Computed values

Formula, Space group, Case, Theory, Remark, Result, experimental value
Cd2SSe, R3m, -, Stillinger-Weber (force field), -, atomic volume 26.2 Å^3/atom, -
RuO4, C2/c, at 4 GPa, HSE06@PBE, -, calculated bandgap 3.43 eV, -
hexagonal Pd6Ge2Si, P-62m, "(0001) biaxial strain, ε = +1.2%", GGA-PBE, doubtful, energy relative to the unstrained structure 2.262 meV atom⁻¹, -
CuPt-ordered Ga2PAs, -, -, GGA-PBE, -, K0 68 GPa, -
tetragonal CoW2Ge3Si3, I4mm, -, PET-OMat-S (machine-learned potential), -, atomic volume 14.1 Å^3/atom, -
w-BN, P63mc, "(0001) biaxial strain, ε = -1.5%", GGA-PBE, -, total (electronic + ionic) dielectric constant 6.8, "unstrained BN (hexagonal, P63/mmc): static permittivity 4.08 (ceramic, 298 K, at 1 MHz)"
cubic ScZrMo4, F-43m, pressurized to 10 GPa, GGA-PBEsol, -, a 7.395 Å; ρ 8.540 g/cm^3; average nearest-neighbor distance ⟨dNN⟩ 2.763 Å; average Sc-site bond length (16 nearest neighbors) 3.100 Å, -
BaSrZr2O6, I-42m, -, vdW-DF-cx, doubtful: it includes the strain energy of another functional's geometry, enthalpy of formation -3.61 eV/atom, -